At the r2SCAN level, tetragonal Na₂KPO₄ [I4̄2m, #121] (remark: doubtful) shows a direction-averaged hole mass m_h (harmonic mean) of 4.465 m_0.

At the LDA level, tetragonal Al₃PAs₂ [I4̄m2, #119] shows a direction-averaged hole mass m_h (harmonic mean) of 0.271 m_0.

According to r2SCAN, orthorhombic Pb₂Sb₂O₄BrCl [Amm2, #38] has a direction-averaged hole mass m_h (harmonic mean) of 2.014 m_0, a frequency of the highest optical mode at Γ in the computed cell of 569.8 cm-1 and a mixing energy relative to PbSbO₂Br and PbSbO₂Cl in the Cmcm structure of 2.720 meV/atom.

According to HSE06, tetragonal ordered Ba₀.₅Sr₀.₅F₂ [P4/mmm, #123] (remark: doubtful) has a direction-averaged hole mass m_h (harmonic mean) of 2.770 m_0.

At the r2SCAN+D3(BJ) level, La2LuAlO6 [R-3] (remark: doubtful) shows a direction-averaged hole mass m_h (harmonic mean) of 1.514 m_0.

According to SG4, Cs2Na3LiP2 [Pm] has a direction-averaged hole mass m_h (harmonic mean) of 1.071 m_0 and a frequency of the highest optical mode at Γ in the computed cell of 303.6 cm-1.

According to GAM, triclinic GaInSb₂O₈ [P1̄, #2] has a direction-averaged hole mass m_h (harmonic mean) of 1.595 m_0.

At the r2SCAN-L level, In2Ga6Se7S [P3m1] shows a direction-averaged hole mass m_h (harmonic mean) of 0.336 m_0.